{"compound": "gaseous BiCl2⁻", "system": "triplet, anion of: bismuth dichloride", "method": "ωB97X-D3(BJ)", "Bi(center)–Cl(ligand) distance [Å]": 2.685, "Cl–Bi–Cl angle [deg]": 180}
{"compound": "gaseous BiCl3", "system": "name: bismuth trichloride", "method": "ωB97X-D3(BJ)", "Bi(center)–Cl(ligand) distance [Å]": 2.405, "Cl–Bi–Cl angle [deg]": 97}
{"compound": "gaseous BiCl2(hmds)", "system": "hmds: bis(trimethylsilyl)amido", "method": "PBE0-D3(BJ)", "Bi-Cl internuclear separation (center-ligand) [Å]": 2.455, "Bi-N internuclear separation (center-ligand) [Å]": 2.106, "IAO charge on the central Bi [e]": 1.17, "net Bader charge on the Bi center [e]": 1.57}